First-principles data

Within scalar-relativistic r2SCAN, a single gas-phase pair of neutral Kr and Ru atoms (lowest electronic state found, spin-unrestricted) is found to have a number of unpaired electrons (nα − nβ) at r = 0.9 Å of 0.00, a number of unpaired electrons (nα − nβ) at r = 1 Å of 0.00, a number of unpaired electrons (nα − nβ) at r = 1.1 Å of 2, a number of unpaired electrons (nα − nβ) at r = 1.2 Å of 2, a number of unpaired electrons (nα − nβ) at r = 1.3 Å of 2 and a number of unpaired electrons (nα − nβ) at r = 1.4 Å of 2.
a single gas-phase pair of neutral Cr and Tl atoms (lowest electronic state found, spin-unrestricted) was studied in scalar-relativistic r2SCAN, where its number of unpaired electrons (nα − nβ) at r = 0.7 Å equals 1, its number of unpaired electrons (nα − nβ) at r = 0.8 Å equals 1, its number of unpaired electrons (nα − nβ) at r = 0.9 Å equals 1, its number of unpaired electrons (nα − nβ) at r = 1 Å equals 1, its number of unpaired electrons (nα − nβ) at r = 1.1 Å equals 3 and its number of unpaired electrons (nα − nβ) at r = 1.2 Å equals 5.
a single gas-phase pair of neutral Ne and Zr atoms (lowest electronic state found, spin-unrestricted) was studied in scalar-relativistic MP2 (remark: unlike r2SCAN's), where its number of unpaired electrons (nα − nβ) at r = 1.1 Å equals 2, its number of unpaired electrons (nα − nβ) at r = 1.2 Å equals 2, its number of unpaired electrons (nα − nβ) at r = 1.3 Å equals 2, its number of unpaired electrons (nα − nβ) at r = 1.4 Å equals 2, its number of unpaired electrons (nα − nβ) at r = 1.5 Å equals 2 and its number of unpaired electrons (nα − nβ) at r = 2 Å equals 2.
an isolated pair of neutral Si and Re atoms (lowest electronic state found, spin-unrestricted) was studied in scalar-relativistic LDA (remark: unlike r2SCAN's), where its number of unpaired electrons (nα − nβ) at r = 1.3 Å equals 1.
a single gas-phase pair of neutral Cl and Sc atoms (lowest electronic state found, spin-unrestricted) was studied in scalar-relativistic ωB97M-V (remark: unlike r2SCAN's), where its number of unpaired electrons (nα − nβ) at r = 1 Å equals 2, its number of unpaired electrons (nα − nβ) at r = 1.2 Å equals 0.00 and its number of unpaired electrons (nα − nβ) at r = 2 Å equals 0.00.
an isolated pair of neutral Ag and Lu atoms (lowest electronic state found, spin-unrestricted) was studied in scalar-relativistic r2SCAN, where its number of unpaired electrons (nα − nβ) at r = 0.45 Å equals 4, its number of unpaired electrons (nα − nβ) at r = 0.5 Å equals 4, its number of unpaired electrons (nα − nβ) at r = 0.6 Å equals 4, its number of unpaired electrons (nα − nβ) at r = 0.7 Å equals 4, its number of unpaired electrons (nα − nβ) at r = 0.8 Å equals 2 and its number of unpaired electrons (nα − nβ) at r = 0.9 Å equals 2.
an isolated Sr⁰–Sr⁰ atom pair (lowest electronic state found, spin-unrestricted) was studied in scalar-relativistic CCSD(T) (remark: unlike r2SCAN's), where its number of unpaired electrons (nα − nβ) at r = 3 Å equals 2.
an isolated pair of neutral Ti and Ga atoms (lowest electronic state found, spin-unrestricted) was studied in scalar-relativistic r2SCAN, where its number of unpaired electrons (nα − nβ) at r = 0.25 Å equals 3, its number of unpaired electrons (nα − nβ) at r = 0.3 Å equals 3, its number of unpaired electrons (nα − nβ) at r = 0.35 Å equals 3, its number of unpaired electrons (nα − nβ) at r = 0.4 Å equals 1, its number of unpaired electrons (nα − nβ) at r = 0.45 Å equals 3 and its number of unpaired electrons (nα − nβ) at r = 0.5 Å equals 3.
Within scalar-relativistic r2SCAN, an isolated pair of neutral Cr and Mn atoms (lowest electronic state found, spin-unrestricted) (remark: spin-contaminated, so the true ground state's may differ) is found to have a number of unpaired electrons (nα − nβ) at r = 2.2 Å of 1.
a single gas-phase pair of neutral B and La atoms (lowest electronic state found, spin-unrestricted) was studied in scalar-relativistic r2SCAN, where its number of unpaired electrons (nα − nβ) at r = 0.6 Å equals 2, its number of unpaired electrons (nα − nβ) at r = 0.7 Å equals 0.00, its number of unpaired electrons (nα − nβ) at r = 0.8 Å equals 0.00, its number of unpaired electrons (nα − nβ) at r = 0.9 Å equals 0.00, its number of unpaired electrons (nα − nβ) at r = 1 Å equals 0.00 and its number of unpaired electrons (nα − nβ) at r = 1.1 Å equals 0.00.
a single gas-phase pair of neutral B and Tl atoms (lowest electronic state found, spin-unrestricted) was studied in scalar-relativistic r2SCAN, where its number of unpaired electrons (nα − nβ) at r = 0.2 Å equals 0.00, its number of unpaired electrons (nα − nβ) at r = 0.25 Å equals 0.00, its number of unpaired electrons (nα − nβ) at r = 0.3 Å equals 0.00, its number of unpaired electrons (nα − nβ) at r = 0.35 Å equals 0.00, its number of unpaired electrons (nα − nβ) at r = 0.4 Å equals 0.00 and its number of unpaired electrons (nα − nβ) at r = 0.45 Å equals 0.00.
Within scalar-relativistic Hartree-Fock, an isolated pair of neutral Sr and Cs atoms (lowest electronic state found, spin-unrestricted) (remark: unlike r2SCAN's) is found to have a number of unpaired electrons (nα − nβ) at r = 1.2 Å of 5 and a number of unpaired electrons (nα − nβ) at r = 1.3 Å of 5.
Within scalar-relativistic ωB97M-V, a single gas-phase pair of neutral Sc and Ba atoms (lowest electronic state found, spin-unrestricted) (remark: unlike r2SCAN's) is found to have a number of unpaired electrons (nα − nβ) at r = 0.4 Å of 3, a number of unpaired electrons (nα − nβ) at r = 0.45 Å of 1, a number of unpaired electrons (nα − nβ) at r = 1.4 Å of 3, a number of unpaired electrons (nα − nβ) at r = 2 Å of 1, a number of unpaired electrons (nα − nβ) at r = 2.2 Å of 1 and a number of unpaired electrons (nα − nβ) at r = 2.4 Å of 1.
an isolated Ca⁰–Ca⁰ atom pair (lowest electronic state found, spin-unrestricted) was studied in scalar-relativistic MP2 (remark: unlike r2SCAN's), where its number of unpaired electrons (nα − nβ) at r = 0.35 Å equals 0.00.
Within scalar-relativistic r2SCAN, a single gas-phase pair of neutral Cl and Tc atoms (lowest electronic state found, spin-unrestricted) is found to have a number of unpaired electrons (nα − nβ) at r = 0.6 Å of 0.00, a number of unpaired electrons (nα − nβ) at r = 0.7 Å of 0.00, a number of unpaired electrons (nα − nβ) at r = 0.8 Å of 2, a number of unpaired electrons (nα − nβ) at r = 0.9 Å of 2, a number of unpaired electrons (nα − nβ) at r = 1 Å of 2 and a number of unpaired electrons (nα − nβ) at r = 1.1 Å of 2.
Within scalar-relativistic r2SCAN, a single gas-phase pair of neutral K and Nb atoms (lowest electronic state found, spin-unrestricted) is found to have a number of unpaired electrons (nα − nβ) at r = 2.2 Å of 6, a number of unpaired electrons (nα − nβ) at r = 2.4 Å of 6 and a number of unpaired electrons (nα − nβ) at r = 2.6 Å of 6.
Within scalar-relativistic Hartree-Fock, a single gas-phase pair of neutral Mo and Pt atoms (lowest electronic state found, spin-unrestricted) (remark: unlike r2SCAN's) is found to have a number of unpaired electrons (nα − nβ) at r = 0.45 Å of 4, a number of unpaired electrons (nα − nβ) at r = 0.6 Å of 6 and a number of unpaired electrons (nα − nβ) at r = 0.7 Å of 6.
a single gas-phase pair of neutral Ir and Tl atoms (lowest electronic state found, spin-unrestricted) was studied in scalar-relativistic ωB97M-V (remark: unlike r2SCAN's), where its number of unpaired electrons (nα − nβ) at r = 0.45 Å equals 2 and its number of unpaired electrons (nα − nβ) at r = 1.8 Å equals 0.00.
a single gas-phase pair of neutral I and Cs atoms (lowest electronic state found, spin-unrestricted) was studied in scalar-relativistic PBE0 (remark: unlike r2SCAN's), where its number of unpaired electrons (nα − nβ) at r = 0.6 Å equals 4 and its number of unpaired electrons (nα − nβ) at r = 0.8 Å equals 6.
Within scalar-relativistic LDA, a single gas-phase pair of neutral He and Co atoms (lowest electronic state found, spin-unrestricted) (remark: unlike r2SCAN's) is found to have a number of unpaired electrons (nα − nβ) at r = 1.4 Å of 1.
Within scalar-relativistic MP2, a single gas-phase pair of neutral Ge and W atoms (lowest electronic state found, spin-unrestricted) (remark: unlike r2SCAN's) is found to have a number of unpaired electrons (nα − nβ) at r = 1.1 Å of 0.00, a number of unpaired electrons (nα − nβ) at r = 1.8 Å of 2, a number of unpaired electrons (nα − nβ) at r = 2 Å of 0.00 and a number of unpaired electrons (nα − nβ) at r = 2.2 Å of 2.
a single gas-phase pair of neutral Mg and Fe atoms (lowest electronic state found, spin-unrestricted) was studied in scalar-relativistic PBE0 (remark: unlike r2SCAN's), where its number of unpaired electrons (nα − nβ) at r = 1 Å equals 0.00.
a single gas-phase pair of neutral Fe and Rh atoms (lowest electronic state found, spin-unrestricted) was studied in scalar-relativistic ωB97M-V (remark: unlike r2SCAN's), where its number of unpaired electrons (nα − nβ) at r = 0.9 Å equals 1 and its number of unpaired electrons (nα − nβ) at r = 1.4 Å equals 1.
a single gas-phase pair of neutral La and Hf atoms (lowest electronic state found, spin-unrestricted) was studied in scalar-relativistic CCSD(T) (remark: unlike r2SCAN's), where its number of unpaired electrons (nα − nβ) at r = 0.7 Å equals 3.
an isolated pair of neutral Sr and Y atoms (lowest electronic state found, spin-unrestricted) was studied in scalar-relativistic CCSD(T) (remark: less sure, as one determinant describes the pair poorly; unlike r2SCAN's), where its number of unpaired electrons (nα − nβ) at r = 2.8 Å equals 3.
a single gas-phase pair of neutral He and Cd atoms (lowest electronic state found, spin-unrestricted) was studied in scalar-relativistic LDA (remark: unlike r2SCAN's), where its number of unpaired electrons (nα − nβ) at r = 0.3 Å equals 0.00.
a single gas-phase pair of neutral Cd and Re atoms (lowest electronic state found, spin-unrestricted) was studied in scalar-relativistic Hartree-Fock (remark: unlike r2SCAN's), where its number of unpaired electrons (nα − nβ) at r = 1.6 Å equals 5, its number of unpaired electrons (nα − nβ) at r = 1.8 Å equals 5, its number of unpaired electrons (nα − nβ) at r = 2.2 Å equals 7 and its number of unpaired electrons (nα − nβ) at r = 2.4 Å equals 7.
a single gas-phase pair of neutral Sn and Pt atoms (lowest electronic state found, spin-unrestricted) was studied in scalar-relativistic LDA (remark: unlike r2SCAN's), where its number of unpaired electrons (nα − nβ) at r = 0.6 Å equals 2 and its number of unpaired electrons (nα − nβ) at r = 1.4 Å equals 0.00.
Within scalar-relativistic LDA, an isolated pair of neutral C and Cl atoms (lowest electronic state found, spin-unrestricted) (remark: unlike r2SCAN's) is found to have a number of unpaired electrons (nα − nβ) at r = 0.2 Å of 1.
Within scalar-relativistic ωB97M-V, a single gas-phase pair of neutral Ca and Kr atoms (lowest electronic state found, spin-unrestricted) (remark: unlike r2SCAN's) is found to have a number of unpaired electrons (nα − nβ) at r = 1.1 Å of 2.
Within scalar-relativistic r2SCAN, a single gas-phase pair of neutral Pd and Ba atoms (lowest electronic state found, spin-unrestricted) is found to have a number of unpaired electrons (nα − nβ) at r = 1.5 Å of 0.00, a number of unpaired electrons (nα − nβ) at r = 1.6 Å of 0.00, a number of unpaired electrons (nα − nβ) at r = 1.8 Å of 0.00, a number of unpaired electrons (nα − nβ) at r = 2 Å of 0.00 and a number of unpaired electrons (nα − nβ) at r = 2.2 Å of 0.00.
a single gas-phase pair of neutral Ar and Ge atoms (lowest electronic state found, spin-unrestricted) was studied in scalar-relativistic r2SCAN, where its number of unpaired electrons (nα − nβ) at r = 0.5 Å equals 4, its number of unpaired electrons (nα − nβ) at r = 0.6 Å equals 2, its number of unpaired electrons (nα − nβ) at r = 0.7 Å equals 2, its number of unpaired electrons (nα − nβ) at r = 0.8 Å equals 2, its number of unpaired electrons (nα − nβ) at r = 0.9 Å equals 2 and its number of unpaired electrons (nα − nβ) at r = 1 Å equals 2.